Calculated properties

GGA-PBEsol predicts that orthorhombic Mg₂SeTe (No. 31) has an E_form of -1.0 eV per atom. GGA-PBEsol gives the (010) surface of Mn3Pd2Au (Cmmm) (6.0 Å film) a surface energy γ of 1.7 J m-2. r²SCAN gives substitutional Ta on the Ti site in orthorhombic TiSi (No. 65) (1 in 16) an energy of substitution of 0.6 eV. GGA-PBE gives the (001) surface plane of wolframite-type ScNbO₄ (No. 13) (5.1 Å film) an ionization potential of 6.9 eV. GGA-PBE gives substitutional Na on the Zr site in tetragonal Zr₂Co₂In (No. 127) (12.5% Na) a DOS near EF (about ±0.4 eV) of 1.052 states/eV per atom. PBE+D3(BJ) predicts that a neutral Na monovacancy in cubic NaLi₃H₄ (No. 221) (32-atom cell, from the pure elements) (remark: doubtful: it includes the strain energy of another functional's geometry) has a formation enthalpy of 3.4 eV. r²SCAN+D3(BJ) gives a neutral W monovacancy (site 4 of 5) in monoclinic W₅Mo₂C₇ (No. 8) (42-atom cell, from the pure elements) (remark: doubtful: it includes the strain energy of another functional's geometry) a formation enthalpy of 6.2 eV. PET-MAD-S 1.6 (machine-learned potential) gives trigonal La₂Pd₃PtGa₃Al₃ (No. 156) a Voigt–Reuss–Hill shear modulus of 53.72 GPa, a Young's modulus (Voigt–Reuss–Hill average) of 136.5 GPa, a highest Gamma-point phonon wavenumber of the calculated cell of 403.2 cm^-1 and a La₂Pd₄Ga₃Al₃–La₂Pt₄Ga₃Al₃ mixing energy (P6/mmm endmembers as reference) of -5.358 meV atom⁻¹.